| formula | space group | functional | result |
|---|---|---|---|
| hexagonal MnNiGa | P63/mmc | r2SCAN meta-GGA | Mn 3d PDOS at E$_{F}$ (states/eV/Mn atom) 0.30; Ni 3d PDOS at E$_{F}$ (states/eV/Ni atom) 0.40; Ga 4s PDOS at E$_{F}$ (states/eV/Ga atom) 0.039; Ga 4p PDOS at E$_{F}$ (states/eV/Ga atom) 0.31 |
| TiRhCuIn | #216 | r2SCAN meta-GGA | Ti 3d PDOS at E$_{F}$ (states/eV/Ti atom) 1.73; Rh 4d PDOS at E$_{F}$ (states/eV/Rh atom) 0.48; Cu 3d PDOS at E$_{F}$ (states/eV/Cu atom) 0.28; In 5s PDOS at E$_{F}$ (states/eV/In atom) 0.030; In 5p PDOS at E$_{F}$ (states/eV/In atom) 0.43 |
| Sr2Ca6RhAg | Fm-3m | r2SCAN meta-GGA | Sr 4d PDOS at E$_{F}$ (states/eV/Sr atom) 0.60; Ca 3d PDOS at E$_{F}$ (states/eV/Ca atom) 0.33; Rh 4d PDOS at E$_{F}$ (states/eV/Rh atom) 0.10; Ag 4d PDOS at E$_{F}$ (states/eV/Ag atom) 0.017 |
| La2Y2In | R-3m | r2SCAN meta-GGA | La 5d PDOS at E$_{F}$ (states/eV/La atom) 0.97; La 4f PDOS at E$_{F}$ (states/eV/La atom) 0.078; Y 4d PDOS at E$_{F}$ (states/eV/Y atom) 0.84; In 5s PDOS at E$_{F}$ (states/eV/In atom) 0.013; In 5p PDOS at E$_{F}$ (states/eV/In atom) 0.31 |
| ZrTaS4 | C2/m | r2SCAN+rVV10 | Zr 4d PDOS at E$_{F}$ (states/eV/Zr atom) 0.52; Ta 5d PDOS at E$_{F}$ (states/eV/Ta atom) 0.94; S 3p PDOS at E$_{F}$ (states/eV/S atom) 0.13 |
| SrPdSn | #14 | r2SCAN meta-GGA | Sr 4d PDOS at E$_{F}$ (states/eV/Sr atom) 0.20; Pd 4d PDOS at E$_{F}$ (states/eV/Pd atom) 0.13; Sn 5s PDOS at E$_{F}$ (states/eV/Sn atom) 0.029; Sn 5p PDOS at E$_{F}$ (states/eV/Sn atom) 0.31 |
| NbV2Ga4 | I4/mmm | r2SCAN meta-GGA | Nb 4d PDOS at E$_{F}$ (states/eV/Nb atom) 1.19; V 3d PDOS at E$_{F}$ (states/eV/V atom) 0.68; Ga 4s PDOS at E$_{F}$ (states/eV/Ga atom) 0.020; Ga 4p PDOS at E$_{F}$ (states/eV/Ga atom) 0.070 |
| Mn$_{3}$Co$_{2}$RuAs$_{3}$ | #38 | r2SCAN meta-GGA | Mn 3d PDOS at E$_{F}$ (states/eV/Mn atom) 0.38; Co 3d PDOS at E$_{F}$ (states/eV/Co atom) 0.66; Ru 4d PDOS at E$_{F}$ (states/eV/Ru atom) 0.70; As 4s PDOS at E$_{F}$ (states/eV/As atom) 0.038; As 4p PDOS at E$_{F}$ (states/eV/As atom) 0.23 |
| MgAu$_{2}$Zn$_{2}$ | #139 | r2SCAN meta-GGA | Au 5d PDOS at E$_{F}$ (states/eV/Au atom) 0.048; Zn 3d PDOS at E$_{F}$ (states/eV/Zn atom) 0.006 |
| Y$_{3}$ZnS$_{2}$ | #71 | r2SCAN meta-GGA | Y 4d PDOS at E$_{F}$ (states/eV/Y atom) 0.62; Zn 3d PDOS at E$_{F}$ (states/eV/Zn atom) 0.013; S 3p PDOS at E$_{F}$ (states/eV/S atom) 0.063 |
| La$_{2}$CuSn$_{3}$ | #8 | r2SCAN meta-GGA | La 5d PDOS at E$_{F}$ (states/eV/La atom) 0.94; La 4f PDOS at E$_{F}$ (states/eV/La atom) 0.089; Cu 3d PDOS at E$_{F}$ (states/eV/Cu atom) 0.090; Sn 5s PDOS at E$_{F}$ (states/eV/Sn atom) 0.038; Sn 5p PDOS at E$_{F}$ (states/eV/Sn atom) 0.36 |
| Hf$_{3}$Zr$_{3}$RhBi$_{2}$ | #189 | r2SCAN meta-GGA | Hf 5d PDOS at E$_{F}$ (states/eV/Hf atom) 0.69; Zr 4d PDOS at E$_{F}$ (states/eV/Zr atom) 0.82; Rh 4d PDOS at E$_{F}$ (states/eV/Rh atom) 0.33; Bi 6s PDOS at E$_{F}$ (states/eV/Bi atom) 0.006; Bi 6p PDOS at E$_{F}$ (states/eV/Bi atom) 0.043 |